Computed values

Task: estimate the HSE06 on r2SCAN geometries result for interstitial H (charge 0; as H on metal; nearest metals Zn at 1.7 Å, Zn at 1.8 Å, Ga at 3.1 Å, Zn at 3.4 Å and Ga at 3.6 Å) in amorphous InGaZnO4 with a low mass density of 5.53 g cm⁻³ (remark: not checked against measurements; a learned potential made the glass; the structure isn't a minimum in HSE06; this form is never the stable one in HSE06).
Answer: second-moment width √M_2 of the full In, Ga and H ESR hyperfine envelope 12.2 mT, rms EPR linewidth ΔB_rms (whole pattern, In, Ga and H hyperfine structure, top-contributing nucleus left out) 2.4 mT and spin participation ratio (as a fraction of a cell of about 170 atoms) 0.031